DFT results

crystal & space group & theory & static dielectric constant & lab value \\
\hline
MgV$_{2}$O$_{4}$ & I4$_{1}$/a, no. 88 & PBEsol+U & 12.2 & - \\
tetragonal BiCoO3 & P4mm & r2SCAN+U and HSE06 & 43.4 & - \\
Li2BeSiO4 & C2221 & r²SCAN & 6.4 & - \\
Ba4Mn3HfO12 & R-3m & r2SCAN+U and HSE06 & 21.5 & - \\
Y2NiPtO6 & P21/c & r2SCAN+U and HSE06 & 14.8 & - \\
Mo3Te4Se2 & P-6m2 & r2SCAN and r2SCAN+rVV10 & 15.0 & - \\
alpha-MnC2O4·2H2O & - & r2SCAN+U+rVV10 and HSE06 & 5.3 & - \\
Na$_{3}$AlH$_{6}$ & P2$_{1}$/c, no. 14 & r²SCAN & 9.1 & - \\
hexagonal HgO & - & r2SCAN and r2SCAN+rVV10 & 11.0 & HgO (Pnma): static permittivity = 9.4 (298 K, yellow form, at 100 kHz) \\
PtTe$_{2}$F & C2/m, no. 12 & r2SCAN and r2SCAN+rVV10 & 23.8 & - \\
K$_{2}$ZnGe$_{2}$O$_{6}$ & C222$_{1}$, no. 20 & r²SCAN & 9.4 & - \\
orthorhombic SiP & - & r2SCAN and r2SCAN+rVV10 & 9.3 & - \\
Mg$_{2}$NiNb$_{2}$O$_{8}$ & C2/c, no. 15 & r2SCAN+U and HSE06 & 14.9 & - \\
GaP & - & r²SCAN & 11.4 & static permittivity = 11.1 (cubic) \\
SrV$_{2}$(P$_{2}$O$_{7}$)$_{2}$ & P-1, no. 2 & r2SCAN+U and HSE06 & 9.1 & - \\
apatite-type Sr$_{5}$V$_{3}$O$_{12}$F & - & r²SCAN & 9.8 & - \\
NaEu(C$_{2}$O$_{4}$)(SO$_{3}$)·3H$_{2}$O & P-1, no. 2 & PBEsol+U & 6.3 & - \\
La$_{2}$SeS$_{2}$ & P-3m1, no. 164 & r2SCAN and r2SCAN+rVV10 & 16.1 & - \\
W6PCl17 & C2 & r2SCAN+U+rVV10 and PBEsol+U & 6.2 & - \\
NaSbF$_{4}$ & P2$_{1}$/c, no. 14 & r2SCAN and r2SCAN+rVV10 & 6.7 & - \\
In2SnTe4 & I-4 & r2SCAN and r2SCAN+rVV10 & 30.5 & - \\
C$_{24}$H$_{20}$BCs & I-42m, no. 121 & r2SCAN and r2SCAN+rVV10 & 2.9 & - \\
GaAl$_{3}$N$_{4}$ & Cm, no. 8 & r²SCAN & 8.6 & - \\
Cd(H2PO3)2·H2O & P-1 & r2SCAN and r2SCAN+rVV10 & 6.0 & - \\
ZrSnSe$_{4}$ & Imm2, no. 44 & r2SCAN and r2SCAN+rVV10 & 18.9 & - \\
SrTa2O6 & C2/m & r²SCAN & 12.2 & SrTa2O6 (phase not stated): static permittivity = 110 \\
Hf$_{2}$FePdSb$_{2}$ & I-42d, no. 122 & r²SCAN & 26.4 & - \\
PdAlCr4S8 & I-4m2 & r2SCAN and PBEsol+U & 14.6 & - \\
CaNi$_{4}$O$_{8}$ & R-3m, no. 166 & r2SCAN+U and HSE06 & 10.0 & - \\
Cu$_{3}$Mo$_{2}$O$_{9}$ & P-1, no. 2 & r2SCAN and PBEsol+U & 8.1 & - \\
Zn2MnPd2O8 & C2/m & r2SCAN and HSE06 & 12.9 & - \\
ZnMnTeO$_{6}$ & P-31c, no. 163 & r2SCAN+U and HSE06 & 13.8 & - \\